HSE06 run on Mg4Ta3MnN8 (space group R-3m, rhombohedral), fluorine substitutional on nitrogen (next to 3 Mg and 3 Ta), 1 out of 16 (remark: doubtful: it includes the strain energy of another functional's geometry) finished: energy of substitution = 0.31 eV
WC run on TiPd4Al3 (space group R-3m), (11-20) surface, 6.5 Å film finished: work function Φ = 4.40 eV